## TaCuB [Cmcm], at 8 GPa
PBEsol results
V/N: 10.9 A^3/atom

## CuPN2 [I-42d], +2.4% biaxial strain in the (001) plane, other dimensions held
HSE06 results
calculated band-gap energy: 3.44 eV

## orthorhombic NbPdSi [Pnma], (001) in-plane biaxial strain of -1%
HSE06 results
N(E) within ~0.4 eV of EF: 0.421 states/eV per atom
E_strain: 2.965 meV per atom
⟨σ∥⟩ (tension positive): -3.226 GPa

## Mn2FePtPd2 [P4mm], -1.5% uniaxial strain along [110]
PBEsol+DMFT results
remark: not the ground state
calculated band-gap energy: 0.00 eV

## rhombohedral lithium nitrate [R-3c], +0.5% [1-100] uniaxial strain
PBEsol results
V/N: 9.5 A^3/atom

## SnSe [I4/mmm]
r2SCAN+rVV10 results
remark: doubtful
refractive index at 589 nm: 4.569
measured: SnSe (Pnma): refractive index 3.595 (long-wavelength limit, n infinity)

## Ca2CuF8 [C2/m]
r²SCAN results
V/N: 12.9 A^3/atom

## MnPtGa2 [P4/mmm]
PBEsol results
remark: not the ground state
calculated band-gap energy: 0.00 eV